DFT results

RPBE at r2SCAN's lattice predicts that B_Si-Y_Hf in HfO4Si [I41/amd, tetragonal] (Cs-symmetric defect, net charge 0) has an average distance between the defect B atom and 2 neighboring O atoms of 1.384 Å.